DFT results

Calculations on a 2D slab of ordered WSe1.5S0.5 [Cm, no. 8] (thickness 1 layer) with PET-OMAD-S+D3(BJ) (machine-learned potential) yield a cleavage energy of 0.91 J/m².
Calculations on a sheet of BiSbSe3 [R3m] (1 layer) with r2SCAN (remark: doubtful: it includes the strain energy of another functional's geometry) yield a cleavage energy of 0.01 J/m².
With r2SCAN+D3(BJ), we obtain for a 2D slab of SnTiZr2N4Cl4 [Fmm2, no. 42] (3L) a cleavage energy of 0.25 J/m².
Calculations on a 2D slab of BN (boron nitride) [Fmm2, no. 42] (5L) with rev-vdW-DF2 yield a cleavage energy of 0.32 J/m².
With PBE+D3(BJ), we obtain for a 2D slab of ordered GaTe0.5Se0.5 [R3m, no. 160] (2L) a cleavage energy of 0.33 J/m².
With LDA, we obtain for a 2D slab of ordered InSe0.5S0.5 [R3m, no. 160] (4L) a cleavage energy of 0.25 J/m².
Calculations on a 2D slab of ordered Sb2S0.5SeTe1.5 [Cm, no. 8] (thickness 1 layer) with PET-OMat-S+D3(BJ) (machine-learned potential) yield a cleavage energy of 0.41 J/m².
With PET-MAD-S 1.6+D3(BJ) (machine-learned potential), we obtain for a sheet of In2TeSe [Cm] (2 layers) a cleavage energy of 0.29 J/m².